Simulation summary

compound; space group; functional; result; observed
BaMg2P2; I4/mmm, #139; hybrid DFT (HSE06); calculated least direct gap 1.95 eV; -
LiScS2; I41/amd; r2SCANh; "calculated least direct gap 2.27 eV; density 2.71 g/cm³; energy above competing phases 27 meV/atom"; -
In2O3; Pnma; hybrid DFT (HSE06); calculated least direct gap 1.75 eV; In2O3 (Ia-3): band gap = 2.7 eV
Cs2RbInO3; C2/m, #12; hybrid DFT (HSE06); calculated least direct gap 3.56 eV; -
strontium zirconate; Cmcm, #63; hybrid DFT (HSE06); calculated least direct gap 5.10 eV; -
S3Cl; C2/m, #12; r2SCAN+D4; calculated least direct gap 2.26 eV; -
GeSi2O6; I212121, #24; hybrid DFT (HSE06); calculated least direct gap 6.71 eV; -
senarmontite (antimony trioxide); -; r2SCAN+D4; calculated least direct gap 3.76 eV; Sb2O3 (orthorhombic, Pccn): optical gap = 3.3 eV
Ba4MgSb2Te2; P-4m2, #115; hybrid DFT (HSE06); "calculated least direct gap 0.42 eV; density 4.91 g/cm³"; -
Tl2AgFeBr6; I4/m, #87; r2SCAN+rVV10; calculated least direct gap 0.59 eV; -
Na2ZnH4; Fddd, #70; hybrid DFT (HSE06); calculated least direct gap 5.01 eV; -
HBr2; P-1; HSE06+D3; "calculated least direct gap 3.69 eV; density 3.46 g/cm³"; -